Calculated properties

Calculations on CsNaLiAlO<sub>3</sub> [Ama2] with DFT (r2SCAN) yield a mass per unit volume of 3.88 g/cm^3 and an E<sub>coh</sub> per atom of 4.46 eV atom⁻¹.
Calculations on the yttrium germanide Y<sub>6</sub>Ge<sub>17</sub> [P-62m] with DFT (r2SCAN) yield a mass per unit volume of 5.70 g/cm^3, an energy relative to competing phases of 97 meV/atom and an electronic DOS g(E<sub>F</sub>) of 0.27 per eV per atom.
With DFT (r2SCAN), we obtain for BaHfS₉Si₃ [P6̄c2] an average volume per atom of 26 A^3/atom.
Calculations on the (130) surface of ZrTcN3 [Cmcm] with DFT (r2SCAN) (remark: perhaps lowered by a distortion) yield a surface energy per unit area of 1.3 J/m^2.
Calculations on K<sub>12</sub>SiTe<sub>3</sub>F<sub>10</sub> [Pmmm] with hybrid DFT (HSE06) yield a calculated smallest direct band-gap energy E<sub>g</sub>,dir of 3.32 eV, a calculated band gap with SOC of 3.10 eV, a mass per unit volume of 2.85 g/cm^3 and an energy relative to competing phases of 16 meV/atom.
Calculations on Mg12Cd5InSe6S12 [Cm] with HSEsol yield a calculated band gap with SOC of 1.03 eV, a mass per unit volume of 3.47 g/cm^3 and an energy relative to competing phases of 89 meV/atom.
Calculations on Ta2WC3 [R-3m] with DFT (r2SCAN) yield a mass per unit volume of 14.51 g/cm^3, an energy relative to competing phases of 154 meV/atom, an E<sub>coh</sub> per atom of 8.15 eV atom⁻¹ and an electronic DOS g(E<sub>F</sub>) of 0.22 per eV per atom.
With r2SCAN+rVV10, we obtain for the (011) surface plane of alpha′-tetraphosphorus triselenide a surface energy per unit area of 0.2 J/m^2.
With a learned potential, on slabs that it relaxed and DFT didn't, we obtain for the sodium ruthenium oxide NaRuO<sub>3</sub> [R-3] an area-weighted surface energy of the Wulff shape (MLIP-relaxed slabs, no DFT relaxation) of 0.58 J/m^2, a relative area of the predominant {hkl} family on the equilibrium crystal shape (ECS), from MLIP-optimized slabs without DFT reoptimization of 32 %, a flatness of the Wulff polyhedron based on surface slabs relaxed only with a machine-learned force field of 1.59, a Wulff shape elongation (MLIP-relaxed slabs, no DFT relaxation) of 1 and a sphericity of the equilibrium crystal shape from slabs relaxed with a machine-learning potential rather than DFT of 0.91.
Calculations on the (100) surface plane of Nd<sub>3</sub>As<sub>4</sub>Se<sub>3</sub> [Pm] with r2SCAN+rVV10 yield a surface energy per unit area of 0.5 J/m^2.
With hybrid DFT (HSE06), we obtain for Th<sub>2</sub>SiTe<sub>2</sub> [P-3m1] a calculated band-gap energy of 0.2 eV.
With DFT (r2SCAN), we obtain for the strontium platinum oxide Sr<sub>2</sub>PtO<sub>4</sub> [P-62m] a magnetic moment per atom of 0.0 Bohr magnetons per atom.
With DFT (r2SCAN), we obtain for barium hexaselenohypodiphosphate (Ba<sub>2</sub>P<sub>2</sub>Se<sub>6</sub>) [P2<sub>1</sub>/c] a mass per unit volume of 4.54 g/cm^3, an energy relative to competing phases of -71 meV/atom and an E<sub>coh</sub> per atom of 3.81 eV atom⁻¹.
Calculations on the potassium hafnium zirconium nitride KHf<sub>2</sub>Zr<sub>2</sub>N<sub>5</sub> [R-3m] with r2SCAN+rVV10 yield a shear modulus of elasticity of 108 GPa and an elastic modulus (E) of 270 GPa.
Calculations on the scandium indium sulfide ScInS<sub>3</sub> [P3m1] with r2SCAN+rVV10 yield a calculated band-gap energy of 1.8 eV.
With DFT (r2SCAN), we obtain for Mn<sub>3</sub>Os<sub>2</sub>Ir<sub>4</sub> intermetallic [I4/mmm] a ΔE<sub>f</sub> of -0.3 eV atom⁻¹.